DFT results

Crystal	System	Functional	Remark	E − E_rutile [meV per formula unit]
anatase TiO2 with 1 Y for Ti and 1 Cl for O in 16 formula units	lowest arrangement found, stress-free	HSE06 on r2SCAN+rVV10 geometries	the same calculation in r2SCAN+rVV10 missed its lab check; the rutile cell can't hold a distortion that may lower it; these methods wrongly put other TiO2 phases below rutile	-39.5
α-PbO2-type TiO2 with 2 Sc and 1 Mo both substituting for Ti per 16 formula units	lowest-energy configuration found, zero stress	HSE06 on r2SCAN+rVV10 geometries	the same calculation in r2SCAN+rVV10 missed its lab check; the rutile cell can't hold a distortion that may lower it; these methods wrongly put other TiO2 phases below rutile; the α-PbO2-type cell's phonons weren't tested	-25.2
α-PbO2-type TiO2 with 2 Sc for Ti and 1 W for Ti in 16 formula units	lowest arrangement found, stress-free	DFT-PBEsol	the same calculation in r2SCAN+rVV10 missed its lab check; the rutile cell can't hold a distortion that may lower it; these methods wrongly put other TiO2 phases below rutile; the α-PbO2-type cell's phonons weren't tested	-27.5
cell of 16 TiO2 units in the α-PbO2 structure with 1 Ti exchanged for Ga and 1 O for Cl	lowest-energy configuration found, zero stress	DFT (LDA)	the same calculation in r2SCAN+rVV10 missed its lab check; the rutile cell can't hold a distortion that may lower it; these methods wrongly put other TiO2 phases below rutile; the α-PbO2-type cell's phonons weren't tested	-10.6
α-PbO2-type TiO2 with 2 W for Ti and 1 Ti vacancy in 16 formula units	lowest-energy configuration found, zero stress	DFT (LDA)	the same calculation in r2SCAN+rVV10 missed its lab check; these methods wrongly put other TiO2 phases below rutile; the α-PbO2-type cell's phonons weren't tested	3.1
α-PbO2-type TiO2 with 2 In and 1 Mo both substituting for Ti per 16 formula units	lowest-energy configuration found, zero stress	r2SCAN+rVV10	this method missed its lab check; the rutile cell can't hold a distortion that may lower it; these methods wrongly put other TiO2 phases below rutile; the α-PbO2-type cell's phonons weren't tested	-49.9
anatase TiO2 with 2 Zn for Ti and 4 Sb for Ti in 12 formula units	lowest arrangement found, stress-free	DFT (LDA)	the same calculation in r2SCAN+rVV10 missed its lab check; these methods wrongly put other TiO2 phases below rutile	103.9
anatase TiO2 with 4 V for Ti and 1 Ti vacancy in 16 formula units	lowest arrangement found, stress-free	DFT (LDA)	the same calculation in r2SCAN+rVV10 missed its lab check; these methods wrongly put other TiO2 phases below rutile	-42.2